LDA predicts that an O₆Pb₂TiZr(010) slab (Amm2) (12.0 Å thick) has an ionisation energy of 5.5 eV.

SCAN predicts that the (11-20) surface of InAlAsSb (R3m) (6.6 Å film) has an electron affinity of 4.6 eV.

PBEsol predicts that the (001) surface of FeSi-type RuSi (P213) (9.4 Å film) has a surface energy γ of 2.4 J/m².

MACE-MPA-0 (machine-learned potential) predicts that a Ga-on-Sn substitution (Ga_Sn) in chalcopyrite As₂MgSn (substituted fraction x = 1/8) has a substitutional energy of -0.4 eV.

PBEsol predicts that Hf substituting for Ta in TaNbN2 (Imm2) (1 in 9) (remark: doubtful) has a total magnetization of the cell of 0.002 Bohr magnetons and a maximum spin magnetic moment on a single atom of 0.000 Bohr magnetons.

PBE gives a neutral F interstitial in stishovite (SiO2) (P42/mnm) (under +1.2% of biaxial strain in the (001) plane, 24-atom cell) a total magnetization of the cell of 1 Bohr magnetons and a maximum spin magnetic moment on a single atom of 0.479 Bohr magnetons.

PBEsol predicts that HfSnO4 (Pmma) has a static k value of 7.

PBE+D2 predicts that the (11-20) surface of Al2SbP (R3m) (8.2 Å film) has a theoretical energy band gap of 0.9 eV.